Ti8C5 (R-3m) by rSCAN → DOS within ~0.4 eV of EF 0.473 states/eV per atom
HfNbV2S8 (P2/m) by DFT (PBE) (remark: doubtful: the cells may be in different spin or electronic states, so their differences needn't come from the stated change) → DOS within ~0.4 eV of EF 0.618 states/eV per atom
CdO (Fm-3m) by PBE+D3(BJ) (remark: doubtful) → DOS within ~0.4 eV of EF 0.045 states/eV per atom
CdGeAs2 (Amm2), -1% biaxial strain in the (001) plane by DFT (r2SCAN) → DOS within ~0.4 eV of EF 0.253 states/eV per atom
ordered FeSn0.5Si0.5 (P-6m2), at the lattice parameters of Fe2GeSi by DFT (PBEsol) → DOS within ~0.4 eV of EF 0.801 states/eV per atom, spin polarisation near the Fermi level -60.49 %, largest on-site spin moment 1.111 μB
ordered W0.25Mo0.75N (P6_3mc), (0001)-plane biaxial strain: +2%, cell clamped out of plane by DFT (LDA) → DOS within ~0.4 eV of EF 0.396 states/eV per atom
W5MoN6 (P3m1), shear strain of +2.25% between the [0001] and [1-100] directions by DFT (PBEsol) → DOS within ~0.4 eV of EF 0.659 states/eV per atom, total energy per atom referenced to zero strain 1.016 meV atom⁻¹, shearing stress (τ) 1.276 GPa
Sr2RuNbO6 (P4/mbm) by DFT (PBEsol) → DOS within ~0.4 eV of EF 0.290 states/eV per atom, spin polarisation near the Fermi level -35.36 %, largest on-site spin moment 0.847 μB, relative energy E_rel (reference: I4/m ordering) 32.10 meV atom⁻¹